Computed values

Calculations on Sc2Pd2Ag (P4/mbm) with r2SCAN yield a colour CIELAB (L*) of 74, a colour CIELAB (a*) of 4, a colour CIELAB (b*) of 8 and a colour CIELAB (C*) of 9. Calculations on Ta₂MoIr (P4/mmm, No. 123) with r2SCAN yield a colour CIELAB (L*) of 84, a colour CIELAB (a*) of 0.00, a colour CIELAB (b*) of 5 and a colour CIELAB (C*) of 5. With r2SCAN, we obtain for Y₂ScGa (P4/mmm, No. 123) a colour CIELAB (L*) of 76, a colour CIELAB (a*) of 1, a colour CIELAB (b*) of -2 and a colour CIELAB (C*) of 2. With r2SCAN, we obtain for Ag₅Au₄Zn₄ (I4/m, No. 87) a colour CIELAB (L*) of 90, a colour CIELAB (a*) of 2, a colour CIELAB (b*) of 8 and a colour CIELAB (C*) of 9. With r2SCAN, we obtain for Zr₄CoPd (P4/mcc, No. 124) a colour CIELAB (L*) of 81, a colour CIELAB (a*) of 2, a colour CIELAB (b*) of 4 and a colour CIELAB (C*) of 5. With r2SCAN, we obtain for Zr2Pd8Si (Immm) a colour CIELAB (L*) of 77, a colour CIELAB (a*) of -3, a colour CIELAB (b*) of 0.00 and a colour CIELAB (C*) of 3. Calculations on Rh₂GeAs (Pmn2₁, No. 31) with r2SCAN yield a colour CIELAB (L*) of 77, a colour CIELAB (a*) of -1, a colour CIELAB (b*) of 3 and a colour CIELAB (C*) of 3. Calculations on Ni₃AgO (Pm3̄m, No. 221) with r2SCAN yield a colour CIELAB (L*) of 70, a colour CIELAB (a*) of 2, a colour CIELAB (b*) of -2 and a colour CIELAB (C*) of 3. Calculations on Sc₃ZnAl₂ (P4/mmm, No. 123) with r2SCAN yield a colour CIELAB (L*) of 81, a colour CIELAB (a*) of -1, a colour CIELAB (b*) of 4 and a colour CIELAB (C*) of 4. Calculations on SrMg6Ag4 (P-6m2) with r2SCAN yield a colour CIELAB (L*) of 92, a colour CIELAB (a*) of -1, a colour CIELAB (b*) of 8 and a colour CIELAB (C*) of 8. Calculations on Ti6MnSe2 (P-62m) with r2SCAN yield a colour CIELAB (L*) of 79, a colour CIELAB (a*) of 3, a colour CIELAB (b*) of 5 and a colour CIELAB (C*) of 6. With r2SCAN, we obtain for VRh₆Sn (P4/mmm, No. 123) a colour CIELAB (L*) of 89, a colour CIELAB (a*) of 0.00, a colour CIELAB (b*) of 1 and a colour CIELAB (C*) of 1. Calculations on W₂Ru₅Ir (Amm2, No. 38) with r2SCAN yield a colour CIELAB (L*) of 83, a colour CIELAB (a*) of 0.00, a colour CIELAB (b*) of 0.00 and a colour CIELAB (C*) of 1. With r2SCAN, we obtain for Ti₂Ga₂Al (Cmc2₁, No. 36) a colour CIELAB (L*) of 76, a colour CIELAB (a*) of 0.00, a colour CIELAB (b*) of 3 and a colour CIELAB (C*) of 3. Calculations on Ni₁₂AlB₅ (Immm, No. 71) with r2SCAN yield a colour CIELAB (L*) of 81, a colour CIELAB (a*) of -1, a colour CIELAB (b*) of 3 and a colour CIELAB (C*) of 3. With r2SCAN+rVV10, we obtain for BiSb (Imm2, No. 44) a colour CIELAB (L*) of 92, a colour CIELAB (a*) of -1, a colour CIELAB (b*) of -1 and a colour CIELAB (C*) of 1. Calculations on SrPd₂Si₂ (Fddd, No. 70) with r2SCAN yield a colour CIELAB (L*) of 77, a colour CIELAB (a*) of 1, a colour CIELAB (b*) of 20 and a colour CIELAB (C*) of 20. Calculations on YPdAu₂ (Pmmn, No. 59) with r2SCAN yield a colour CIELAB (L*) of 74, a colour CIELAB (a*) of 1, a colour CIELAB (b*) of 1 and a colour CIELAB (C*) of 2. With r2SCAN, we obtain for Sc₄Zn₃Ge (R3̄m, No. 166) a colour CIELAB (L*) of 77, a colour CIELAB (a*) of 0.00, a colour CIELAB (b*) of 2 and a colour CIELAB (C*) of 2. With r2SCAN, we obtain for CaIrZnGe₂ (I4̄m2, No. 119) a colour CIELAB (L*) of 70, a colour CIELAB (a*) of -4, a colour CIELAB (b*) of -3 and a colour CIELAB (C*) of 5. With r2SCAN, we obtain for Ti4GaAl5 (P4/m) a colour CIELAB (L*) of 76, a colour CIELAB (a*) of 0.00, a colour CIELAB (b*) of 2 and a colour CIELAB (C*) of 2. With r2SCAN, we obtain for Y₂Ir₃AuGe₄ (P4̄m2, No. 115) a colour CIELAB (L*) of 72, a colour CIELAB (a*) of 6, a colour CIELAB (b*) of 9 and a colour CIELAB (C*) of 11. Calculations on Ca2Ag6In (P-3m1) with r2SCAN yield a colour CIELAB (L*) of 91, a colour CIELAB (a*) of -1, a colour CIELAB (b*) of 1 and a colour CIELAB (C*) of 1. With r2SCAN, we obtain for Sc₅MgAg₄ (P4/mmm, No. 123) a colour CIELAB (L*) of 71, a colour CIELAB (a*) of 3, a colour CIELAB (b*) of 3 and a colour CIELAB (C*) of 4.